Computed values

compound & theory & remark & surface reaction energy ΔE, each adsorbate in its own cell [eV] \\
\hline
the reaction CH2C(C)CH2* → CH2C(C)CH* + H* on Ru(10-11) & r2SCAN+rVV10//rev-vdW-DF2 & not checked against measurements & -0.22 \\
reaction MoCp2* + H* → Mo(Cp)* + CpH* on Mo(321) & rev-vdW-DF2 & this method puts whole depositions too far uphill & 0.57 \\